Simulation summary

Crystal	Symmetry	Functional	Remark	Result
tetragonal Zn2TeSe	No. 122	r²SCAN+rVV10	-	Se 4p electron count per atom (filled states) 5.2; centroid of the occupied Se 4p PDOS (E_VBM = 0) -2.89 eV
orthorhombic NiRaH4	No. 63	r2SCAN	-	mean Ra Bader volume 30.3 Å3; mean Ni Bader volume 12.9 Å3; mean H Bader volume 7.7 Å3
tetragonal NpRb4O5	No. 79	r2SCAN	-	heat of formation -2.28 eV atom⁻¹
tetragonal Ga5CuTi4	No. 83	r2SCAN	-	stiffness coefficient c16 -1.8 GPa
FrNdZnSe3	Cmcm	HSE06	4f levels left out	calculated smallest direct gap 2.86 eV; bandgap calculated with spin–orbit coupling (SOC) 2.74 eV; calculated minimum direct band gap with spin-orbit coupling 2.74 eV
NiH6I2	C2/m	r²SCAN+rVV10	-	average Ni Bader charge 0.41 e; average H Bader charge -0.01 e; average I Bader charge -0.17 e
orthorhombic RuY5Ge2	No. 62	r2SCAN	-	volume 24.7 Å³ per atom
monoclinic Mo3Nb4Ti4	No. 12	r2SCAN	-	plasma frequency ωp 3.91 eV; Fermi-surface rms average of vF 2.94 ×10⁵ m/s; ρ0λ product 10.4 ×10⁻¹⁶ Ω m²; minimum plasma frequency 3.10 eV; highest plasma frequency ωp in any direction 4.75 eV; ρ0λ along the best axis 6.91 ×10⁻¹⁶ Ω m²